Simulation summary

Within DFT (LDA), hexagonal Y2O3 (P-3m1, No. 164) ((0001)-plane biaxial strain: +0.8%) is found to have a computed minimum direct band gap of 4.377 eV. As measured, unstrained Y2O3 (Ia-3) has a band gap of 5.6 eV (approximate value).